Computed values

1. Sr$_{2}$Ni$_{2}$GeN (Immm, orthorhombic): DFT (r2SCAN) real part of the dielectric function at 633 nm 3.2, imaginary part of the dielectric constant at a wavelength of 633 nm 13
2. NbNi$_{14}$Sn (P4/mmm, tetragonal): DFT (r2SCAN) niobium 4d occupation number per atom 4.4, DOS-weighted average of E − E$_{F}$ over occupied Nb 4d states -3.44 eV, nickel 3d occupation number per atom 8.8, DOS-weighted average of E − E$_{F}$ over occupied Ni 3d states -2.18 eV, tin 5s occupation number per atom 1.4, DOS-weighted average of E − E$_{F}$ over occupied Sn 5s states -9.17 eV
3. C$_{12}$H$_{8}$Cl$_{3}$NO$_{2}$S (P$\bar{1}$, triclinic): r2SCAN+rVV10 average volume per atom 12 Å^3/atom
4. Hf$_{3}$PdPt$_{2}$In$_{2}$Al (Amm2, orthorhombic): DFT (r2SCAN) indium 5s occupation number per atom 1.1, DOS-weighted average of E − E$_{F}$ over occupied In 5s states -6.72 eV, indium 5p occupation number per atom 2.5, DOS-weighted average of E − E$_{F}$ over occupied In 5p states -3.39 eV, aluminum 3p occupation number per atom 2.3, DOS-weighted average of E − E$_{F}$ over occupied Al 3p states -3.66 eV
5. Sc4In2O9 (P-3c1): DFT (r2SCAN) V$_{zz}$(In) 4.90 ×10²¹ V/m², EFG asymmetry (In) 0.00, magnitude of the In quadrupole coupling constant 91.5 MHz, highest nuclear quadrupole resonance frequency of indium 15.3 MHz
6. Ag$_{5}$As (Cm, monoclinic): DFT (r2SCAN) average volume per atom 18 Å^3/atom
7. Li$_{3}$RhNp$_{2}$Se$_{6}$ (C2/m, monoclinic): DFT (r2SCAN) 300 K effective density of valence-band states N$_{V}$ 8e+19 cm⁻³, VB1–VB2 splitting in the spin channel of the VBM 0.15 eV, splitting between the highest spin-up and highest spin-down valence states 1.07 eV
8. Sr$_{4}$NTe$_{2}$ (I4/mmm, tetragonal): r2SCAN+rVV10 Fermi-level DOS including spin-orbit effects 0.40 per eV per atom
9. SrBiBSe$_{4}$ (C2/m, monoclinic): r2SCAN+rVV10 Bader partial charge averaged over Sr sites 1.56 e, Bader partial charge averaged over Bi sites 1.08 e, Bader partial charge averaged over B sites 1.09 e, Bader partial charge averaged over Se sites -0.94 e
10. Sr2CaRh4Sn3 (P-4m2): DFT (r2SCAN) K$_{0}$ 87 GPa
11. CsGd(NH$_{2}$)$_{4}$ (Cc, monoclinic): DFT (r2SCAN) conduction-band effective mass at 21° from the normal to the (001) plane 0.50 m_e, electron mass transverse to that direction 0.48 m_e
12. K2ReCl4F2 (I4/mmm): r2SCAN+rVV10 shifted to the HSE06 gap long-wavelength limit of the optical refractive index n$_{∞}$ 1.74, high-frequency dielectric constant 3.04, optical constant n at 589 nm 1.78, birefringence in the long-wavelength limit 0.147, birefringence at a wavelength of 589 nm 0.172, V$_{d}$ 25